Simulation summary

Formula; Symmetry; System; Method; Remark; Result
transition state of the gas-phase reaction CoCp(CO)2 + Si(CH3)(OSiH3)3 → Co(CH3)(CO)2 + Si(OSiH3)3(cyclo[CHCHCHCHCH]); -; "triplet path; second reactant: a molecular model of a methyl; surface modeled: a low-k organosilicate"; ωB97X-D3(BJ); -; "magnitude of the imaginary vibrational frequency 131 cm⁻¹; internuclear distance R(Co–Si) of the additional bond between the two reactant fragments 2.67 Å; Mayer bond order of the additional Co–Si bond between the two reactants 0.23; sum of Hirshfeld charges on the atoms of the first reactant 0.28 e; net spin population on the first reactant fragment 1.95"
bare Cu(111); -; I atom (bonded to 3 Cu of the surface) of reacted HI (split into I (on Cu) and H (on Cu)), coverage 1.14 per nm²; PBEsol ΔSCF on r²SCAN+rVV10 geometries; "its lab check passed, but had no case like this; other products may be lower"; I 3d5/2 core-level binding energy relative to E_F (calibrated against one experimental peak) 619.45 eV
the product complex of the gas-phase reaction MoCl5 + Si(NH2)4 → Mo(NH2)Cl4 + SiCl(NH2)3; -; "doublet; second reactant: a molecular model of an amino group; surface modeled: silicon nitride"; ωB97X-D3(BJ); -; "r(Mo–Cl) of the scissile bond 4.15 Å; Mayer bond order (MBO) of the Mo–Cl bond cleaved during the reaction 0.00; r(Si–N) of the scissile bond 3.36 Å; Mayer bond order (MBO) of the Si–N bond cleaved during the reaction 0.03; distance between the Mo and N atoms that become bonded in the reaction 1.90 Å; Mo-N MBO (bond formed on reaction) 1.38"
polar Pca2₁ phase of HfO2 with 3.12 cat.% Ca and compensating vacancies on 1.56% of O sites; -; no applied stress, one quasirandom Hf31CaO63 supercell, lowest-energy route found for polarity inversion of 32 f.u., path unconstrained; HSE06 on r²SCAN+rVV10 geometries; -; theoretical E_gap (at the transition state) 5.35 eV
quartz (SiO2); P3221; substitutional Al impurity at the Si site (Al_Si); DD-RSH-CAM; "a lower state may be missing; a further charge may be stable; this method missed its lab check"; "maximum stable charge state, q_max 3 e; minimum stable charge q_min -1 e"
MgO; Fm-3m; N on O's site, charge +1, spin 1, about D3d symmetry, nucleus: O with 6 Mg at 2.09 to 2.11 Å, 5.94 Å from the atom with the most spin, mean of 6 alike; DD-PBE0 on HSE06 geometries; -; "isotropic part of the ¹⁷O hyperfine tensor -0.16 MHz; uniaxial hyperfine constant b of the oxygen-17 nucleus (A∥ = a + 2b) -0.23 MHz; electric quadrupole interaction constant eQV_zz/h of O-17 -0.14 MHz; spin-up minus spin-down electron count in the atom's Voronoi cell 0.002 electrons"
clean Si0.25Ge0.75(001)-2×1; -; "band of the Si-Si stretch of SiH3 bonded to Si (mixed with the motion of the slab's own bonds; one mode per cell) at the reacting site after the step SiH4(g) → SiH3* + H* (at the two atoms of one dimer (bare Si and bare Si)), cell area 2.5 nm²"; r²SCAN+rVV10; the product may have lower forms; ν̃_harm 466 cm⁻¹
wurtzite ZnO(0001) with a bridging hydroxyl coverage of 5.6 OH/nm²; -; "reaction O-GaEt2* + H2O → O-GaEt(OH)* + C2H6 (co-reactant's ligand exchange; following O-H* + GaEt3 → O-GaEt2* + C2H6; the grafted Ga is bonded to one O and one OH of the surface), 1.08 nm² surface cell"; r²SCAN+rVV10; "the polar slab has an unscreened field; the saddle covers only a later part of the step"; "TS distance between the Ga and O atoms that become bonded 1.89 Å; TS distance between the H and O atoms that become bonded 0.97 Å; TS distance between the H and C atoms that become bonded 1.33 Å; transition-state interatomic distance of the O–H bond broken in the reaction, smaller of two values 1.34 Å; R(O-H) in the transition-state geometry, longer of the two bonds broken 3.04 Å; R(Ga-C) in the transition-state geometry, bond broken 2.25 Å"
SiH2Cl2 + HN(CH3)2 → SiH2ClN(CH3)2 + HCl (gas-phase protonolysis); -; -; CCSD(T)//ωB97X-D3(BJ); -; H(products) − H(reactants) at 298 K 17.4 kJ/mol
coincidence interface of RuAl(110) with Ti(0001); -; heterointerface cell of 10:18 surface cells at 5.3°, Ti lattice strained to fit by -2.2% and -4.2%; DFT (r2SCAN); "an idealized interface; the partner is strained, as a thick film wouldn't be"; "d_min(Al-Ti) across the interface 2.73 Å; d_min(Ru-Ti) across the interface 2.46 Å"
the reaction RuCp2* + O* → Ru(cyclo[CCHCHCHCH])(Cp)* + OH* on Ru(0001) precovered with 10.1 O per nm²; -; 1.59 nm² cell; optB88-vdW//rev-vdW-DF2; "the same calculation in rev-vdW-DF2 missed its lab check on clean surfaces' barriers; includes a transfer of charge that depends on the cell, and is probably overstated"; energy barrier measured from the isolated adsorbed reactants 1.22 eV
H-covered Si(001)-2×1; -; reaction SiHCl(g) + H* → SiH2Cl* (insertion in a surface bond) at a surface Si atom, 2.36 nm² cell; ωB97M-V//r²SCAN+rVV10 with a CCSD(T) cluster correction; not checked against measurements; "transition-state energy relative to the adsorbed state 0.24 eV; E_TS − E(separated reactants) -0.45 eV; E_a,rev 1.89 eV"
bcc W; -; Co–vacancy pair (Co_W–v_W), ground-state configuration along the migration path; DFT (r2SCAN); -; "local moment of the impurity atom 1.8 Bohr magnetons; total magnetization change on defect formation 2.0 Bohr magnetons"
an isolated pair of neutral Co and Ir atoms; -; lowest electronic state found, head-on collision, by centre-of-mass energy; scalar-relativistic r²SCAN; not checked against measurements; "internuclear separation at closest approach for E = 300 eV 0.856 Å; internuclear separation at closest approach for E = 1000 eV 0.648 Å; internuclear separation at closest approach for E = 3000 eV 0.4733 Å"
aqueous Si-O scission with H3PO4 as the etching species (Si(OSiH3)2F-OSiH3 cluster for SiO2); -; 3 additional explicit H₂O, etchant at 1 mol L⁻¹, associative reaction path; ωB97M-V/SMD//B3LYP-D4; "this method missed its lab check; in ωB97M-V/SMD it lies below a neighboring minimum, so is no barrier from that side"; "Gibbs free energy of the second transition state (H transfer) relative to the separated reactants at 25 °C 56.8 kJ/mol; ΔG‡ for Si-O bond cleavage via TS3 measured from the separated reactants at 25 °C 56.8 kJ/mol"
oxygen vacancy near the a-Al2O3/a-InGaZn4O7 interface; -; a-Al2O3 side of interface 1, d = 1.9 Å; HISS; "one site in one model; shallow levels aren't counted; a lower structure may be missing"; thermodynamically stable charge state for all Fermi levels in the gap of amorphous InGaZn4O7 2 e
β-Si3N4; -; C–O complex (C_Si–O_N), charge +1, Cs symmetry, atom: the defect's O, with 2 Si as neighbours; DFT (r2SCAN); -; "Einstein frequency along the stiffest axis (all other atoms fixed) 877 cm⁻¹; Einstein wavenumber along the intermediate principal axis (all other atoms fixed) 528 cm⁻¹; lowest principal Einstein frequency of the atom with the rest of the lattice held fixed 365 cm⁻¹"
Cu2O(100) with 5.6 bridging OH per nm² (a model of copper's native oxide), carrying the product of O-H* + MoCl5 → O-MoCl4* + HCl; -; H2 adsorbed, 10 Pa gas pressure, 1.43 nm² cell; transition-state theory on optB88-vdW//r²SCAN+rVV10; not checked against measurements; common logarithm of the fraction of sites occupied by the intact molecule at equilibrium at 250 °C, disregarding reactions -9.4
NH3(ads) → NH2(ads) + H(ads) on the Ni(111) surface; -; -; optB88-vdW//rev-vdW-DF2; the same calculation in rev-vdW-DF2 missed its lab check; "activation energy from the adsorbed reactant 1.32 eV; E_TS − E(gas-phase reactant) 0.33 eV"
reaction 11 Al(CH3CH(CH2)CH3)3(g) + 2 Rh(C2H4)2Cp(g) → Rh2Al9(s) + 2 AlCp(g) + 33 CH3C(CH2)CH3(g) + 4 C2H4(g) + 33/2 H2(g); -; -; r²SCAN+rVV10//rev-vdW-DF2; this method missed its lab check, putting depositions too far uphill; "electronic energy of reaction 23.04 eV; thermodynamic driving force as ΔG of reaction at 200 °C, each gas at 1 bar -11.82 eV; thermodynamic driving force as ΔG of reaction at 300 °C, each gas at 1 bar -18.03 eV; thermodynamic driving force as ΔG of reaction at 400 °C, each gas at 1 bar -24.26 eV"
gaseous Mo(MeCp); -; name: (methylcyclopentadienyl)molybdenum; B2GP-PLYP-D3(BJ)//ωB97X-D3(BJ); this method's mean absolute error is over its lab check's limit; first adiabatic ionization energy 5.42 eV
unsupported 8-cation-layer HfO2 (011) slab cleaved from the antipolar Pbca phase; -; clean slab, indexed to a 10.0 × 5.2 × 5.0 Å bulk cell; r²SCAN+rVV10; not checked against measurements; "cation-plane spacing d(1–2), numbered from the outermost plane, mean of top and bottom 1.615 Å; cation-plane spacing d(2–3), numbered from the outermost plane, mean of top and bottom 1.883 Å; cation-plane spacing d(3–4), numbered from the outermost plane, mean of top and bottom 1.805 Å; cation-plane spacing d(4–5), numbered from the outermost plane, mean of top and bottom 1.819 Å"
Ge(100)-(2×1), with one OH and one H on each dimer, and every OH on the same side of the row; -; "band of the bend of GeH bonded to three Ge (the higher in wavenumber of 2 such; one mode per cell) at the reacting site after the step O-H* + Hf(NMe2)4 → O-Hf(NMe2)3* + HNMe2, 1.3 nm² cell"; r²SCAN+rVV10; "not checked against measurements; this method's intensities are noisy on Si and Ge, and weak ones by twofold or more; the product may have lower forms"; surface-normal component of the infrared intensity per cell 1.2 km/mol
amorphous Al2SiO5 network; -; one He atom, static geometry at the minimum-energy site of one simulation cell, centre 2.96 Å from the closest atom of the guest-free glass, closest contact He···O = 2.97 Å; r²SCAN+rVV10; a learned potential made the glass; "maximum guest harmonic frequency in the frozen-host approximation 120 cm⁻¹; guest harm. vib. freq. (2nd highest, glass fixed) 90 cm⁻¹; ω_harm of the guest (3rd highest mode, fixed host) 60 cm⁻¹"